{"formula": "α-Sr2VO4", "sg": "I4/mmm", "xc": "r2SCAN+DMFT at 600 K with no U on the anions, paramagnetic, from the conductivity under 0.5 eV", "plasma energy from the DMFT conductivity integrated up to 0.5 eV [eV]": 2.14}
{"formula": "Mn-Fe compound MnFe5", "sg": "Amm2", "xc": "r2SCAN+DMFT at 600 K with a fixed double counting, paramagnetic, from the conductivity under 0.5 eV", "plasma energy from the DMFT conductivity integrated up to 0.5 eV [eV]": 5.17}
{"formula": "Ti8CN7", "sg": "Fm-3m", "xc": "r2SCAN+DMFT at 600 K with no U on the anions, paramagnetic, from the conductivity under 0.5 eV", "plasma energy from the DMFT conductivity integrated up to 0.5 eV [eV]": 6.70}
{"formula": "ZrMnFe", "sg": "Amm2", "case": "j: 1.1, double counting: fixed, bands: r2scan, kelvin: 600, wavelength: 5000", "xc": "r2SCAN+DMFT at 600 K with J = 1.1 eV and a fixed double counting, paramagnetic, from the conductivity under 0.5 eV", "plasma energy from the DMFT conductivity integrated up to 0.5 eV [eV]": 4.02}
{"formula": "titanium indium oxide (Ti6In2O)", "sg": "C2/m", "xc": "r2SCAN+DMFT at 600 K with no U on the anions, paramagnetic, from the conductivity under 0.5 eV", "plasma energy from the DMFT conductivity integrated up to 0.5 eV [eV]": 3.47}
{"formula": "Mn-Rh-Al compound MnRhAl2", "sg": "P4/mmm", "xc": "r2SCAN+DMFT at 600 K with a fixed double counting, paramagnetic, from the conductivity under 0.5 eV", "plasma energy from the DMFT conductivity integrated up to 0.5 eV [eV]": 3.62}
{"formula": "Hf-Nb-Mn-Al compound Hf2NbMn8Al", "sg": "P3m1", "case": "u: 5.8, j: 1.1, double counting: fixed, bands: r2scan, kelvin: 600, wavelength: 5000", "xc": "r2SCAN+DMFT at 600 K with U = 5.8 eV, J = 1.1 eV and a fixed double counting, paramagnetic, from the conductivity under 0.5 eV", "plasma energy from the DMFT conductivity integrated up to 0.5 eV [eV]": 3.90}
{"formula": "Mg-Mn-Fe compound Mg2MnFe3", "sg": "P63/mmc", "case": "double counting: fixed, bands: r2scan, kelvin: 600, wavelength: 5000", "xc": "r2SCAN+DMFT at 600 K with a fixed double counting, paramagnetic, from the conductivity under 0.5 eV", "plasma energy from the DMFT conductivity integrated up to 0.5 eV [eV]": 4.32}
{"formula": "Ce-Fe-Ru compound Ce2FeRu3", "sg": "R-3m", "xc": "r2SCAN+DMFT at 600 K with a fixed double counting and no 4f levels on trivalent Ce, paramagnetic, from the conductivity under 0.5 eV", "plasma energy from the DMFT conductivity integrated up to 0.5 eV [eV]": 5.19}
{"formula": "L12 FeNi3", "xc": "r2SCAN+DMFT at 600 K with a fixed double counting, paramagnetic, from the conductivity under 0.5 eV", "plasma energy from the DMFT conductivity integrated up to 0.5 eV [eV]": 5.14}
{"formula": "Ni3AlO6", "sg": "P-3m1", "xc": "r2SCAN+DMFT at 600 K with no U on the anions, paramagnetic, from the conductivity under 0.5 eV", "plasma energy from the DMFT conductivity integrated up to 0.5 eV [eV]": 1.36}
{"formula": "Mn-Fe-Ga compound Mn2Fe3Ga3", "sg": "Pmmm", "xc": "r2SCAN+DMFT at 600 K with a fixed double counting, paramagnetic, from the conductivity under 0.5 eV", "plasma energy from the DMFT conductivity integrated up to 0.5 eV [eV]": 3.84}
{"formula": "cobalt titanium silicide (Co2TiSi)", "sg": "Fm-3m", "xc": "r2SCAN+DMFT at 600 K with a fixed double counting, paramagnetic, from the conductivity under 0.5 eV", "plasma energy from the DMFT conductivity integrated up to 0.5 eV [eV]": 3.24}
{"formula": "titanium niobium nitride (Ti3NbN4)", "sg": "Pm-3m", "xc": "r2SCAN+DMFT at 600 K with no U on the anions, paramagnetic, from the conductivity under 0.5 eV", "plasma energy from the DMFT conductivity integrated up to 0.5 eV [eV]": 7.87}
{"formula": "cobalt nitride (Co8N)", "sg": "Fm-3m", "xc": "r2SCAN+DMFT at 600 K with no U on the anions and a fixed double counting, paramagnetic, from the conductivity under 0.5 eV", "plasma energy from the DMFT conductivity integrated up to 0.5 eV [eV]": 5.56}
{"formula": "Ti3ON", "sg": "R3c", "xc": "r2SCAN+DMFT at 600 K with no U on the anions, paramagnetic, from the conductivity under 0.5 eV", "plasma energy from the DMFT conductivity integrated up to 0.5 eV [eV]": 3.47}
{"formula": "Ti2GeN", "sg": "P63/mmc", "case": "double counting: following, bands: r2scan, kelvin: 600, wavelength: 5000", "xc": "r2SCAN+DMFT at 600 K with no U on the anions, paramagnetic, from the conductivity under 0.5 eV", "plasma energy from the DMFT conductivity integrated up to 0.5 eV [eV]": 5.45}
{"formula": "MnFe14Ga", "sg": "Cmmm", "xc": "r2SCAN+DMFT at 600 K with a fixed double counting, paramagnetic, from the conductivity under 0.5 eV", "plasma energy from the DMFT conductivity integrated up to 0.5 eV [eV]": 4.88}
{"formula": "NaBa3Ru2O9", "sg": "P63/mmc", "xc": "r2SCAN+DMFT at 600 K with no U on the anions, paramagnetic, from the conductivity under 0.5 eV", "plasma energy from the DMFT conductivity integrated up to 0.5 eV [eV]": 2.03}
{"formula": "Mn-Fe-Co compound Mn6FeCo5", "sg": "Immm", "xc": "r2SCAN+DMFT at 600 K with a fixed double counting, paramagnetic, from the conductivity under 0.5 eV", "plasma energy from the DMFT conductivity integrated up to 0.5 eV [eV]": 4.50}
{"formula": "manganese distannide", "sg": "I4/mcm", "case": "j: 0.2, double counting: fixed, bands: r2scan, kelvin: 600, wavelength: 5000", "xc": "r2SCAN+DMFT at 600 K with J = 0.2 eV and a fixed double counting, paramagnetic, from the conductivity under 0.5 eV", "plasma energy from the DMFT conductivity integrated up to 0.5 eV [eV]": 3.82}
{"formula": "Nd-Co-In compound Nd2Co2In", "sg": "Cmmm", "xc": "r2SCAN+DMFT at 600 K with a fixed double counting, paramagnetic, from the conductivity under 0.5 eV", "plasma energy from the DMFT conductivity integrated up to 0.5 eV [eV]": 4.11}
{"formula": "Y3Co13B2", "sg": "P6/mmm", "xc": "r2SCAN+DMFT at 600 K with a fixed double counting, paramagnetic, from the conductivity under 0.5 eV", "plasma energy from the DMFT conductivity integrated up to 0.5 eV [eV]": 4.60}
{"formula": "Sc-Co-Ga compound Sc3Co2Ga9", "sg": "Immm", "case": "double counting: fixed, kelvin: 600, wavelength: 800", "xc": "r2SCAN+DMFT at 600 K with a fixed double counting, paramagnetic, from the conductivity under 0.5 eV", "plasma energy from the DMFT conductivity integrated up to 0.5 eV [eV]": 3.17}
{"formula": "terbium cobalt germanide (Tb2Co2Ge)", "sg": "Cmmm", "case": "double counting: fixed, bands: r2scan, kelvin: 600, wavelength: 5000", "xc": "r2SCAN+DMFT at 600 K with a fixed double counting, paramagnetic, from the conductivity under 0.5 eV", "plasma energy from the DMFT conductivity integrated up to 0.5 eV [eV]": 4.30}
{"formula": "hafnium titanium nitride (HfTi2N2)", "sg": "R-3m", "case": "double counting: following, bands: r2scan, kelvin: 600, wavelength: 5000", "xc": "r2SCAN+DMFT at 600 K with no U on the anions, paramagnetic, from the conductivity under 0.5 eV", "plasma energy from the DMFT conductivity integrated up to 0.5 eV [eV]": 3.86}
{"formula": "Y-Co-Sn compound YCoSn", "sg": "Pnma", "xc": "r2SCAN+DMFT at 600 K with a fixed double counting, paramagnetic, from the conductivity under 0.5 eV", "plasma energy from the DMFT conductivity integrated up to 0.5 eV [eV]": 3.15}
{"formula": "manganese iron silicide (Mn3Fe2Si3)", "sg": "Pn-3m", "case": "double counting: fixed, bands: r2scan, kelvin: 600, wavelength: 5000", "xc": "r2SCAN+DMFT at 600 K with a fixed double counting, paramagnetic, from the conductivity under 0.5 eV", "plasma energy from the DMFT conductivity integrated up to 0.5 eV [eV]": 2.80}
{"formula": "lithium titanium nitride (LiTi3N4)", "sg": "Cmmm", "case": "double counting: following, bands: pbesol, kelvin: 600, wavelength: 5000", "xc": "PBEsol+DMFT at 600 K with no U on the anions, paramagnetic, from the conductivity under 0.5 eV", "plasma energy from the DMFT conductivity integrated up to 0.5 eV [eV]": 4.20}
{"formula": "scandium iron germanide (ScFe6Ge4)", "sg": "R-3m", "xc": "r2SCAN+DMFT at 600 K with a fixed double counting, paramagnetic, from the conductivity under 0.5 eV", "plasma energy from the DMFT conductivity integrated up to 0.5 eV [eV]": 3.77}
{"formula": "CaIr2O6", "sg": "P-31m", "xc": "r2SCAN+DMFT at 600 K with no U on the anions, paramagnetic, from the conductivity under 0.5 eV", "remark": "as a metal, which may be false", "plasma energy from the DMFT conductivity integrated up to 0.5 eV [eV]": 2.23}
{"formula": "MgIrO4", "sg": "P2/c", "case": "double counting: following, bands: r2scan, kelvin: 600, wavelength: 633", "xc": "r2SCAN+DMFT at 600 K with a U on the anions, paramagnetic, from the conductivity under 0.5 eV", "remark": "as a metal, which may be false", "plasma energy from the DMFT conductivity integrated up to 0.5 eV [eV]": 2.77}